Simulation summary

Calculations on tetragonal RhMoTa2 in P4/mmm with HSE06 yield a cell volume per atom of 16.2 A^3/atom.

With HSE03, we obtain for trigonal Cd3MgS3Se in P3m1 (under 1 GPa pressure) a lowest Γ-point phonon frequency excluding acoustic modes (imaginary reported as negative) of 32.98 cm-1.

Calculations on Mg5PdSn in P4/mmm with SG4 yield a lowest Γ-point phonon frequency excluding acoustic modes (imaginary reported as negative) of 98.64 cm-1.

With optB88-vdW, we obtain for β-SeO2 in Pmc21 (+1.6% biaxial strain in the (001) plane) a calculated bandgap of 3.27 eV.

With r2SCANh, we obtain for rhombohedral CaSrO2 in R-3m (biaxial ε∥ = -4.5%, (11-20) plane) a calculated lowest direct bandgap of 4.721 eV.

Calculations on trigonal Zn3Be3SeTe5 in P3m1 with PET-MAD-S 1.6 (machine-learned potential) yield a ΔEf of -0.56 eV per atom.

Calculations on hexagonal Zr3Al in P-6m2 with LDA yield a mean density of states in a window of roughly ±0.2 eV centred on EF of 1.184 states/eV per atom and a mean Fermi velocity ⟨vF⟩ of 2.780 10⁵ m/s.

Calculations on hexagonal ZnAgZr in P-6m2 with PBEsol yield a mean density of states in a window of roughly ±0.4 eV centred on EF of 0.522 states/eV per atom.